DFT results

- methylated amorphous SiO2 (a model of SiOCH), with 2.8 Si-CH3 and 1.4 OH per nm², reaction O-H* + MoO2Br2 → O-MoO2Br* + HBr, 1.45 nm² cell, gas at 10 Pa: transition-state theory on ωB97M-V//r2SCAN+rVV10 (remark: r2SCAN+rVV10 missed its lab check on sticking probabilities; one patch of a glass that a learned potential made; the slab may have a lower form) common logarithm of the net per-site reaction rate in s⁻¹ at 150 °C, competition from other reactions ignored -3.7, common logarithm of the net per-site reaction rate in s⁻¹ at 250 °C, competition from other reactions ignored -3.2, common logarithm of the net per-site reaction rate in s⁻¹ at 350 °C, competition from other reactions ignored -2.9, common logarithm of the net per-site reaction rate in s⁻¹ at 450 °C, competition from other reactions ignored -2.7